First-principles data

Crystal  Symmetry  System  Theory  Remark  Result
perovskite SrTiO3 with 1 Hf for Ti in 4 formula units  -  (001) film at +3% biaxial strain, space group P2, pseudocubic axes a ≤ b  PBEsol  not checked against measurements; for one orientation of the dopants; its symmetry isn't settled  lattice constant a 4.060 Å; lattice constant b 4.060 Å; lattice constant c 3.851 Å; volume per formula unit 63.47 Å³; mean bond angle at the anions that join octahedra 164.2 degrees; largest deviation of a cell angle from 90° 0.1 degrees
electron-impact dissociative attachment of PtOBr2 gas forming PtOBr and Br⁻  -  -  CCSD(T)//ωB97X-D3(BJ)  not checked against measurements; a ground state's spin is unsure  thermochemical threshold energy at 0 K -1.64 eV
carborundum  F-43m  scandium replacing silicon at the intrinsic stacking fault on the (111) plane, charge state -1  HSE06 on r²SCAN geometries (VASP)  not checked against measurements; uncertain by about 0.01 eV from the potential step across the fault  segregation energy (on the site nearest the fault plane, negative if bound, from the side of the polar fault on which the guest's energy is lower) -0.163 eV
two-atom system of uncharged Ti and Zr in free space  -  lowest electronic state found, relative to the separated-atom limit  scalar-relativistic LDA  not checked against measurements  interaction energy (0.25 Å apart) 9205.5 eV; interaction energy (0.3 Å apart) 6091.0 eV; interaction energy (0.35 Å apart) 4153.8 eV; interaction energy (0.4 Å apart) 2857.7 eV; interaction energy (0.45 Å apart) 2040.2 eV; interaction energy (0.5 Å apart) 1500.5 eV
hydroxylated m-HfO2(-111) with terminal and bridging OH coverages of 2.3 and 2.3 nm⁻²  -  C atom (in C10H31N5Ta; bonded to 3 H and N; one of 10 alike) of reacted Ta(NMe2)5 (turned into C10H31N5Ta (with H from the slab, on Hf and O)), at a coverage of 0.76/nm²  r²SCAN on r²SCAN+rVV10 geometries  other products may be lower  Bader charge of C (ground state) 0.36 e; Bader charge of C (with the core hole, counting its charge) -0.78 e; adsorbate's gain of Bader electrons with the core hole (which overstates the charge transfer) 0.10; range of the initial-state C 1s shifts over the like atoms (highest less lowest) 0.72 eV
yttrium-doped wurtzite AlN (16.7% of cation sites)  -  (0001)-oriented film at -1% biaxial strain, single Al40Y8N48 special quasirandom structure, monodomain  r²SCAN  not checked against measurements  elastic constant C11 328 GPa; elastic constant C12 147 GPa; elastic constant C13 120 GPa; elastic constant C33 309 GPa; elastic constant C44 91 GPa
H-segregated Rh(111)/Ti(0001) coincidence interface  -  most stable site, solute coverage 1 per 1.00 nm², surface-cell ratio 16:13, rotation angle 13.9°, Ti strain 1.6% and 1.6%  r²SCAN  an idealized interface, with no sites tried inside the Ti  shortest H-Ti distance from the solute 1.85 Å; Hirshfeld magnetic moment of the H solute 0.00 μB; Voronoi volume of the H solute 10.4 Å³
a-Ta2O5 with an OH site density of 4.7 sites/nm²  -  reaction [C4H9O3P]H* + Hf(NMe2)4 → [C4H9O3P]Hf(NMe2)3* + HNMe2 (Hf(NMe2)4 = tetrakis(dimethylamido)hafnium) at a full inhibitor layer of butylphosphonic acid (bound by BuPO3H2 + OH* → PC4H10O3* + H2O; 4.7 per nm²), 10 Pa gas pressure, 1.27 nm² cell  transition-state theory on r²SCAN+rVV10  not checked against measurements; an unconfirmed saddle; one patch of a glass that a learned potential made; the separated products may be too high; the slab has a lower form; with estimated vibrations  log10 of the net rate per site in s⁻¹, ignoring competing reactions (150 °C) -8.3; log10 of the net rate per site in s⁻¹, ignoring competing reactions (250 °C) -7.5; log10 of the net rate per site in s⁻¹, ignoring competing reactions (350 °C) -6.9
reaction Mo(N(CH3)2)2* + H* → Mo(N(CH3)2)* + HN(CH3)2* on Mo(110)  -  -  harmonic transition-state theory on r²SCAN+rVV10//rev-vdW-DF2  the same calculation in rev-vdW-DF2 missed its lab check on barriers; the saddle is only one stage's, and another may be higher; DFT didn't follow the whole path  log10 of the forward rate constant in s⁻¹ (200 °C, per site at unit coverages) -7.5; log10 of the forward rate constant in s⁻¹ (300 °C, per site at unit coverages) -3.8; log10 of the forward rate constant in s⁻¹ (400 °C, per site at unit coverages) -1.2; log10 of the backward rate constant in s⁻¹ (300 °C, per site at unit coverages) 9.1
the gas-phase dissociation IrF(NH2) → IrF + NH2  -  -  B2GP-PLYP-D3(BJ)//ωB97X-D3(BJ)  not checked against measurements; includes a large, rough spin-orbit shift; a ground state's spin is unsure; spin-contaminated  bond dissociation energy at 0 K 3.73 eV
MoO2 adsorbate on the Si termination of hexagonal MoSi2(10-11)  -  -  rev-vdW-DF2  this method missed its lab check  adsorption energy (negative if bound) -6.02 eV; formation energy (against Mo(s), H2O(g) and H2(g)) -1.75 eV
gas-phase reaction TeH(NiPr2) → TeH(NHiPr) + propene  -  -  ωB97M-V//PBE0-D3(BJ)  not checked against measurements  reaction enthalpy at 298 K 65.4 kJ/mol; Gibbs energy of reaction at 298 K and 1 bar 9 kJ/mol; Gibbs energy of reaction at 500 K and 1 bar -31 kJ/mol; Gibbs energy of reaction at 700 K and 1 bar -70 kJ/mol
freestanding (001)-oriented Hf0.5Zr0.5O2 thin film 6 cation layers thick, cut from the ferroelectric orthorhombic Pca2_1 phase  -  polar axis c, Hf and Zr in alternate planes, with 1 × (O replaced by N on the positive face and O replaced by F on the negative face) per 26 Å² cell  HSE06 on r²SCAN+rVV10 geometries  not checked against measurements; rough, as the bare film leaves this phase  energy change from the bare film (per pair of charges put on the faces, taking up HF and NH3 and giving off H2O, negative if favorable) 2.327 eV
tantalum mononitride  P-6m2  free-standing (11-20) nanofilm (thickness 0.44 nm), 3 monolayers, 300 K, transport along [0001]  RPBE on rescaled r²SCAN geometries  not checked against measurements  ballistic conductance per width (Fermi level shifted by -0.2 eV) 6.08 G₀/nm; ballistic conductance per width (Fermi level shifted by -0.1 eV) 5.67 G₀/nm; ballistic conductance per width (Fermi level shifted by +0.1 eV) 5.03 G₀/nm; ballistic conductance per width (Fermi level shifted by +0.2 eV) 5.36 G₀/nm
single H2O inserted into amorphous In-Ga-Zn oxide (2:1:1 cation ratio) as an intact molecule or an OH pair  -  at a site beside a void where it rests at charge 0 as two hydroxyls, with O bonded to In at 2.15 Å, In at 2.18 Å, In at 2.45 Å, and O bonded to Zn at 1.95 Å, In at 2.11 Å, Fermi level at the conduction band minimum, against water vapour  HISS  a learned potential made the glass; not checked against measurements, and a related check on crystals missed; without dispersion; one site in one model  formation energy (charge 0) -0.78 eV
the gas-phase ligand exchange TaCl5 + BH3 → TaHCl4 + BH2Cl  -  -  PBE0-D3(BJ)//ωB97X-D3(BJ)  not checked against measurements  reaction enthalpy at 298 K 18.5 kJ/mol